Compound	Space group	System	Method	Remark	Result
Pd5 Ti3	#123	-1.2% strain applied along the [100] axis	EAM (force field)	-	total energy per atom referenced to zero strain 0.058 meV/atom; uniaxial stress (+ tensile, − compressive) -0.104 GPa
kesterite Cu2ZnSnSe4	I-4	+1.5% shear strain between [100] and [001]	BLYP+D3	-	total energy per atom referenced to zero strain 0.572 meV/atom; stress in shear 0.510 GPa
As4 Si3	#215	-4.5% uniaxial deformation along [111], cell otherwise fixed	DFT-r2SCAN	-	total energy per atom referenced to zero strain 21.42 meV/atom; uniaxial stress (+ tensile, − compressive) -7.309 GPa
cubic Laves phase TiCr2	-	-1.2% strain applied along the [111] axis	DFT-r2SCAN	-	total energy per atom referenced to zero strain 1.357 meV/atom; uniaxial stress (+ tensile, − compressive) -2.615 GPa
Ba2 Ge1 O6 Sn1	#123	(001) in-plane biaxial strain of +2.4%	MACE-MPA-0 (machine-learned potential)	-	total energy per atom referenced to zero strain 11.63 meV/atom; average in-plane stress (tensile positive) 5.410 GPa
Mg4 Se1 Te4 Zn1	#8	(001) in-plane biaxial strain of +2.25%	SevenNet-l3i5+D3(BJ) (machine-learned potential)	-	total energy per atom referenced to zero strain 4.753 meV/atom; average in-plane stress (tensile positive) 1.095 GPa
C2 Cr3 Mo1 Nb1	#8	+2% uniaxial deformation along [001], cell otherwise fixed	DFT-HSE06	-	total energy per atom referenced to zero strain 4.847 meV/atom; uniaxial stress (+ tensile, − compressive) 7.227 GPa
Ge1 Hg1 Li2 S2 Se2	#42	(001) in-plane biaxial strain of +1%	DFT-r2SCAN	-	total energy per atom referenced to zero strain 0.815 meV/atom; average in-plane stress (tensile positive) 0.563 GPa
Ga2 Hf1 Mg1 O6	#146	+3% uniaxial deformation along [0001], cell otherwise fixed	DFT-r2SCAN	-	total energy per atom referenced to zero strain 8.117 meV/atom; uniaxial stress (+ tensile, − compressive) 8.282 GPa
La5 Sb8 Y3	#166	(0001) in-plane biaxial strain of +2.25%, no out-of-plane cell relaxation	vdW-DF3-opt1	-	total energy per atom referenced to zero strain 12.71 meV/atom; average in-plane stress (tensile positive) 2.783 GPa
F3 In2 P3 Sc2	#5	-3% strain applied along the [010] axis	DFT-PBEsol	-	total energy per atom referenced to zero strain 1.847 meV/atom; uniaxial stress (+ tensile, − compressive) -0.891 GPa; orientationally averaged effective hole mass (harmonic average) 1.452 mₑ
LaYSn2Sb2O12	P31m	+2.25% biaxial strain in the (0001) plane	PET-MAD-S 1.6 (machine-learned potential)	-	total energy per atom referenced to zero strain 12.04 meV/atom; average in-plane stress (tensile positive) 6.141 GPa
Li3 Rb1 S2	#12	(100) in-plane biaxial strain of +1.5%	DFT-PBEsol	-	total energy per atom referenced to zero strain 1.071 meV/atom; average in-plane stress (tensile positive) 0.696 GPa
Zr2SnTiTe8	C2/m	+3% biaxial strain in the (001) plane	rev-vdW-DF2	doubtful	total energy per atom referenced to zero strain 9.956 meV/atom
C5H5NTe3	P-1	+2.4% biaxial strain in the (001) plane	r2SCAN+D3(BJ)	-	total energy per atom referenced to zero strain 0.894 meV/atom; average in-plane stress (tensile positive) 0.295 GPa
S1 Te5 Zn6	#156	(10-10) in-plane biaxial strain of +3%, no out-of-plane cell relaxation	DFT-PBEsol	-	total energy per atom referenced to zero strain 16.72 meV/atom; average in-plane stress (tensile positive) 3.281 GPa
Ba2GaNbO6	P4/mmm	-2.4% uniaxial strain along [100], other dimensions held	DFT-r2SCAN	-	total energy per atom referenced to zero strain 8.099 meV/atom; uniaxial stress (+ tensile, − compressive) -8.478 GPa
As2 Bi3 Sb1 Y6	#12	-4.5% strain applied along the [100] axis	PET-MAD-S 1.6 (machine-learned potential)	-	total energy per atom referenced to zero strain 23.95 meV/atom; uniaxial stress (+ tensile, − compressive) -6.245 GPa
C1 Si5	#155	(0001) in-plane biaxial strain of +1%, no out-of-plane cell relaxation	DFT-r2SCAN	-	total energy per atom referenced to zero strain 3.133 meV/atom; average in-plane stress (tensile positive) 3.058 GPa
Hg1 Mg3 S5 Zn1	#160	(11-20) in-plane biaxial strain of +0.5%	SevenNet-l3i5 (machine-learned potential)	-	total energy per atom referenced to zero strain 0.320 meV/atom; average in-plane stress (tensile positive) 0.441 GPa
BeHgZn2Se4	R3m	+3% uniaxial strain along [0001]	PET-OMat-S+D3(BJ) (machine-learned potential)	-	total energy per atom referenced to zero strain 6.398 meV/atom; uniaxial stress (+ tensile, − compressive) 3.041 GPa
Bi1 K4 Na2 Sb1	#187	-3.6% uniaxial deformation along [1-100], cell otherwise fixed	DFT-r2SCAN	-	total energy per atom referenced to zero strain 5.692 meV/atom; uniaxial stress (+ tensile, − compressive) -1.331 GPa
Bi1 Li9 Sb2	#71	(001) in-plane biaxial strain of -1.5%	SevenNet-l3i5 (machine-learned potential)	-	total energy per atom referenced to zero strain 1.994 meV/atom; average in-plane stress (tensile positive) -1.213 GPa
Bi2O2Se (bismuth oxyselenide)	#139	+0.75% strain applied along the [100] axis	PET-MAD-S 1.6 (machine-learned potential)	-	total energy per atom referenced to zero strain 0.408 meV/atom; uniaxial stress (+ tensile, − compressive) 0.932 GPa